Calculated properties

B3 BeTe(110) surface / r²SCAN / ionisation energy 5.5 eV
CaTa4O11 [P6322], (11-20) surface / r²SCAN / ionisation energy 7.4 eV
cubic KI(100) surface [Fm-3m, cubic] / r2SCAN+rVV10 / ionisation energy 6.0 eV; vs experimental value: KI (Fm-3m): ionisation energy = 7.3 eV (photoemission threshold)